Simulation summary

compound; space group; case; theory; remark; energy relative to the Cm order with 42% unlike pairs [meV/atom]
Be2ZnCd2SSe4; Cm; 67% unlike-species pairs, Cm ordering; PBEsol+D3(BJ); doubtful: it includes the strain energy of another functional's geometry; -6.471
ordered Si0.75Ge0.25C; P3m1; -; HSE12; doubtful: it includes the strain energy of another functional's geometry; 4.967